compound & system & theory & remark & result \\
\hline
gaseous RuF5 & name: ruthenium pentafluoride & CCSD(T)//ωB97X-D3(BJ) & not checked against measurements & vertical electron affinity EA_v 4.10 eV \\
gaseous Si(SiH3)Cl & name: chloro(silyl)silicon & ωB97M-V//ωB97X-D3(BJ) & not checked against measurements & vertical electron affinity EA_v 1.32 eV; EA_ad 1.56 eV; anion vertical detachment energy 1.74 eV \\
gaseous CoBr3 & name: cobalt tribromide & B2GP-PLYP-D3(BJ)//ωB97X-D3(BJ) & not checked against measurements; not a one-electron transition, so may not be a spectrum's first strong band & vertical electron affinity EA_v 4.11 eV; anion vertical detachment energy 4.75 eV \\
gaseous ZrS & name: zirconium monosulfide & B2GP-PLYP-D3(BJ)//ωB97X-D3(BJ) & not checked against measurements; a ground state's spin is unsure; spin-contaminated & vertical electron affinity EA_v 1.20 eV; EA_ad 1.30 eV \\
gaseous W(OH)3 & name: trihydroxotungsten & B2GP-PLYP-D3(BJ)//ωB97X-D3(BJ) & not checked against measurements; a ground state's spin is unsure; spin-contaminated & vertical electron affinity EA_v 0.64 eV; EA_ad 0.82 eV \\
gaseous CrOCl4 & name: tetrachlorooxochromium & B2GP-PLYP-D3(BJ)//ωB97X-D3(BJ) & not checked against measurements; the double hybrid and the other functionals disagree; spin-contaminated; an electronic state is unsure; not a one-electron transition, so may not be a spectrum's first strong band & vertical electron affinity EA_v 3.18 eV \\
gaseous B2Cl4 & name: diboron tetrachloride & ωB97M-V//ωB97X-D3(BJ) & not checked against measurements & vertical electron affinity EA_v 0.23 eV; anion vertical detachment energy 2.22 eV \\
gaseous TiOI2 & name: diiodooxotitanium & PBE0-D3(BJ)//ωB97X-D3(BJ) & not checked against measurements; probably a little low, as the bonds to iodine come out too short & vertical electron affinity EA_v 2.54 eV; anion vertical detachment energy 3.01 eV \\
gaseous SbI3 & name: antimony triiodide & B2GP-PLYP-D3(BJ)//ωB97X-D3(BJ) & not checked against measurements; probably a little low, as the bonds to iodine come out too short & vertical electron affinity EA_v 0.97 eV; anion vertical detachment energy 3.42 eV \\
gaseous ZnFI & name: fluoroiodozinc & B2GP-PLYP-D3(BJ)//ωB97X-D3(BJ) & not checked against measurements; probably a little low, as the bonds to iodine come out too short & vertical electron affinity EA_v 0.34 eV; anion vertical detachment energy 2.21 eV \\
gaseous Ni(EtCp)(OH) & name: (ethylcyclopentadienyl)(hydroxo)nickel & B2GP-PLYP-D3(BJ)//ωB97X-D3(BJ) & not checked against measurements; the double hybrid and the other functionals disagree & vertical electron affinity EA_v 1.30 eV; EA_ad 1.68 eV; anion vertical detachment energy 2.28 eV \\
gaseous Co(CO)2(NO)(OH2) & name: aquadicarbonyl(nitrosyl)cobalt & PBE0-D3(BJ)//ωB97X-D3(BJ) & not checked against measurements; not a one-electron transition, so may not be a spectrum's first strong band & vertical electron affinity EA_v 0.52 eV \\
gaseous MoCl3I & name: trichloroiodomolybdenum & B2GP-PLYP-D3(BJ)//ωB97X-D3(BJ) & not checked against measurements; probably a little low, as the bonds to iodine come out too short & vertical electron affinity EA_v 1.93 eV; anion vertical detachment energy 3.27 eV \\
gaseous SiH2 & name: silylene & B2GP-PLYP-D3(BJ)//ωB97X-D3(BJ) & not checked against measurements & vertical electron affinity EA_v 1.00 eV; anion vertical detachment energy 1.02 eV \\
gaseous RuI3 & name: ruthenium triiodide & B2GP-PLYP-D3(BJ)//ωB97X-D3(BJ) & not checked against measurements; probably a little low, as the bonds to iodine come out too short & vertical electron affinity EA_v 2.93 eV; anion vertical detachment energy 3.80 eV \\
gaseous IrO2Br2 & name: dibromodioxoiridium & ωB97M-V//ωB97X-D3(BJ) & not checked against measurements & vertical electron affinity EA_v 3.15 eV; anion vertical detachment energy 5.32 eV \\